Computed values

With HSE06 on r2SCAN geometries, we obtain for a Zn atom (bonded to 4 O; 2.08 Å from the defect) at an O vacancy holding one H (charge +1; as H on metal; the missing O was bonded to 2 In and 1 Zn; nearest metals Zn at 2.1 Å, In at 2.1 Å, In at 2.1 Å, Ga at 3.0 Å and Zn at 3.5 Å) in amorphous InGaZnO4 (cooled at 3 K/ps) (remark: such values missed their lab check; a learned potential made the glass) a quadrupole coupling C_Q of ⁶⁷Zn of 27.8 MHz. Calculations on a Zn atom (bonded to 4 O; 2.52 Å from the defect) at interstitial H (charge -1; as a hydroxyl; nearest metals Zn at 2.5 Å, In at 2.6 Å, In at 2.7 Å, Zn at 2.8 Å and In at 2.8 Å) in amorphous indium-zinc oxide (1:1 In:Zn) with LAK on r2SCAN geometries (remark: such values missed their lab check; a learned potential made the glass; it may ionize in a larger cell; metals trap two of the electrons, and in HSE06 such forms are almost never as stable as charge +1; includes a lasting rearrangement of the glass) yield a quadrupole coupling C_Q of ⁶⁷Zn of -22.5 MHz.